Computed values

AgCoF<sub>4</sub> [Cmmm, no. 65] was studied in DFT-r2SCAN (remark: not the ground state), where its total magnetic moment per atom equals 0.7 μB/atom. Neutral antisite Pt on the Rh sublattice in PtRh<sub>2</sub>S<sub>4</sub> [I4<sub>1</sub>/amd, no. 141] (28-atom cell, from the pure elements) was studied in DFT-HSE06 (remark: doubtful: it includes the strain energy of another functional's geometry), where its formation energy equals 0.4 eV.